Formula; Space group; System; Method; Height relative to the unrelaxed terrace [angstrom]; Shortest Mn-Ru interatomic distance [angstrom]
Ru; P63/mmc, no. 194; manganese as a solute on the (0001) face, unreconstructed vicinal (01-19) surface, close-packed A-type step (square microfacet), alternating A and B steps, average terrace width 10.5 Å, one Mn per 8.1 Å of step length, Mn adatom at an hcp hollow site on the terrace; GGA-PBEsol; 1.83; 2.46